At the r2SCAN meta-GGA level, fergusonite terbium niobate shows a Tb-projected ⟨ω$_{ph}$⟩ of 138 1/cm, a Nb-projected ⟨ω$_{ph}$⟩ of 265 1/cm and an O-projected ⟨ω$_{ph}$⟩ of 442 1/cm.
At the HSE06 with spin–orbit coupling level, holes in PbZrO3 in P4mm shows a peak τ-scaled power factor σS²/τ at 300 K of 7.1 ×10¹⁰ W/(m K² s), a peak τ-scaled power factor σS²/τ at 600 K of 19 ×10¹⁰ W/(m K² s) and a peak τ-scaled power factor σS²/τ at 900 K of 37 ×10¹⁰ W/(m K² s).